DFT results

Q: What does GGA-PBE give for ScUS3 in Cmcm?
A: The net moment is 0.0 μB per atom.

Q: What does GGA-PBE give for V3MoC4 in Pm-3m?
A: The net moment is 0.0 μB per atom.

Task: estimate the r²SCAN result for CuVO2 in C2/m.
Answer: net moment 0.0 μB per atom

Q: What does r²SCAN give for Lu2FeAlO6 in P2_1/c?
A: The net moment is 0.0 μB per atom.

Task: estimate the r²SCAN result for Ca6Ir2Ge in I4/mcm.
Answer: net moment 0.1 μB per atom

Task: estimate the GGA-PBE result for Fe2NiSi6 in Cmmm.
Answer: net moment 0.0 μB per atom

Task: estimate the r²SCAN+U result for NiCoOF3 in Pmn2_1.
Answer: net moment 0.0 μB per atom

Task: estimate the r²SCAN+rVV10 result for CoO(OH) in P21/c.
Answer: net moment 0.0 μB per atom

Q: What does vdW-DF3-opt2 give for RbSrI3 in R3c?
A: The net moment is 0.0 μB per atom.

Task: estimate the r²SCAN result for UCo2Ge2 in I4/mmm.
Answer: net moment 0.1 μB per atom

Q: What does r²SCAN give for SrCaRu2O6 in Pmc21?
A: The net moment is 0.4 μB per atom.

Q: What does HSE give for Cs2RbTaS4 in P2_12_12_1?
A: The net moment is 0.0 μB per atom.

Q: What does GGA-PBE give for FeCr2Te4 in C2/m?
A: The net moment is 0.0 μB per atom.

Task: estimate the r²SCAN result for Tl6Cr2O7 in P-6.
Answer: net moment 0.3 μB per atom

Task: estimate the r²SCAN+D4 result for AuGaCl5 in C2.
Answer: net moment 0.0 μB per atom

Q: What does r²SCAN give for NpFeSi2 in P2_1/m?
A: The net moment is 0.0 μB per atom.

Q: What does r²SCAN give for Mg3OsH6 in Cm?
A: The net moment is 0.0 μB per atom.

Q: What does r²SCAN+U+rVV10 give for Mn3F8 in P2?
A: The net moment is 1.2 μB per atom.

Task: estimate the r²SCAN result for Lu2Mg2Co15 in P-3m1.
Answer: net moment 1.3 μB per atom

Task: estimate the HSE result for BaAgSF in P4/nmm.
Answer: net moment 0.0 μB per atom

Task: estimate the r²SCAN result for antifluorite Rb2Se in Fm-3m.
Answer: net moment 0.0 μB per atom

Q: What does r²SCAN give for Li2BeAlH6 in P-3?
A: The net moment is 0.0 μB per atom.

Q: What does r²SCAN give for Nd2TeS2 in P-3m1 (remark: 4f moments left out)?
A: The net moment is 0.0 μB per atom.

Q: What does GGA-PBE give for EuCuBeSi2 in P4/nmm?
A: The net moment is 0.0 μB per atom.